Computed values

a-InGaZnO4 obtained at a quenching rate of 270 K ps⁻¹, O atom (bonded to 1 In, 1 Ga and 2 Zn; 3.35 Å from the defect) at an O vacancy (charge 0; the missing O was bonded to 1 In, 2 Ga and 1 Zn; nearest metals Ga at 1.5 Å, Zn at 1.7 Å, Ga at 2.4 Å, In at 2.5 Å and In at 3.5 Å) by LAK on r2SCAN geometries (remark: such values missed their lab check; a learned potential made the glass) -> ¹⁷O QCC (C_Q) 2.74 MHz